Simulation summary

BaPt3(11-20) (R-3m), 6.8 Å film; r2SCAN meta-GGA; density of states within about 0.2 eV of the Fermi energy: 0.766 states/eV per atom
NiWO4 (P2/c), Fe_{W} center, 1 in 4; r2SCAN+rVV10 (remark: not the ground state; doubtful: it includes the strain energy of another functional's geometry); substitution energy: 5.97 eV
Ba2TlNbO6 (R-3), Tl_{Ba}⁰ center, 30-atom cell, from the pure elements; MACE-MPA-0 (machine-learned potential); energy of formation: 5.02 eV
SrO2(1 0 0) (Cmcm), 7.7 Å film; GW (G0W0 from r2SCAN) (remark: doubtful); theoretical E_gap: 5.40 eV
HfTiN2 (R-3m), (11-20) surface, 4.6 Å film; r2SCAN meta-GGA; density of states within about 0.2 eV of the Fermi energy: 0.604 states/eV per atom
Ga5AlSb6 (Pmm2), In_{Al} center, 1 in 4; r2SCAN+SOC (remark: doubtful: it includes the strain energy of another functional's geometry); substitution energy: 0.13 eV
K2Pb2O3 (I213), V_{K}⁰ center, 28-atom cell, from the pure elements; DFT-LDA (remark: doubtful: it includes the strain energy of another functional's geometry); energy of formation: 3.36 eV
Y2GeCl2, 2D slab; r2SCAN meta-GGA; lattice parameter along the a axis: 4.081 Å; thickness between the outermost atoms: 6.347 Å
MoRu2, (0001) thin film, about 13 Å thick, with Fe for the outermost Ru; HSE12s (remark: doubtful); electron work function: 4.39 eV
UO2F2 (R-3m); SOGGA; directional harmonic mean hole mass ⟨1/m_h*⟩⁻¹: 3.939 m_0
Sr2YAgSe4 (P2/m), V_{Y}⁰ center, 32-atom cell, from the pure elements; DFT (PBEsol) (remark: doubtful); energy of formation: 6.89 eV
KV3Sb5 (P6/mmm), In substituting for Sb (3-fold site), 1 in 15; PET-OMAD-S (machine-learned potential); substitution energy: 0.48 eV
In8PAs6Sb (Cm), Ti_{In} center (site 8 of 8), 1 in 16; DFT-LDA (remark: doubtful: the moment doesn't fit the electron count, so bands are partly filled on this k-mesh); theoretical energy of the lowest unoccupied state relative to the highest occupied state: 0.000 eV
beta-PbO2(0 0 1) (P42/mnm), 5.1 Å film; DFT (PBEsol); γ_surf: 1.36 J/m^2
CoAg3Cu2 (C2/m); DFT (PBEsol); bulk modulus B_0: 142 GPa
LaAt3, Se_{At} center (2-fold site) in a sheet, 1 in 24; HSE06 hybrid DFT; theoretical maximum gap around the Fermi energy: 2.449 eV; theoretical energy of the lowest unoccupied state relative to the highest occupied state: 0.000 eV